Calculated properties

Mg2Rh2Zn3 (C2/m) by r²SCAN → interband contribution to ε_2 at 3 eV 10, interband contribution to ε_2 at 5 eV 7.2